At the GW (G₀W₀@HSE06) level, aluminum selenide (Al2Se5) in I4/m, #87 shows a computed smallest direct gap of 2.985 eV.
At the DSH level, magnesium cadmium zinc selenide (MgCdZn3Se5) in R3m, #160 (constrained to the MgCdZn3S5 lattice) shows a computed smallest direct gap of 3.018 eV.
At the MGGAC level, scandium indium nitride (Sc3In2N5) in I4/mmm, #139 shows a computed smallest direct gap of 1.242 eV.
According to AM05, Mg2Zn2S3Te in Amm2, #38 has a computed smallest direct gap of 1.067 eV.
According to SG4, PbN3Cl in P21/m, #11 (+2.4% strain applied along the [001] axis) has a computed smallest direct gap of 2.889 eV.
At the B1WC level, LiVCoAl in F-43m (+2.4% biaxial strain in the (001) plane) shows a computed smallest direct gap of 1.466 eV, an energy relative to the unstrained cell of 11.58 meV/atom and a mean in-plane stress, positive in tension of 6.854 GPa.
At the GW (G₀W₀@HSE06) level, GaAsSiTe in P3m1, #156 shows a computed smallest direct gap of 1.134 eV.
According to HSE06, sodium gold fluoride (NaAuF6) in R-3, #148 has a computed smallest direct gap of 4.431 eV.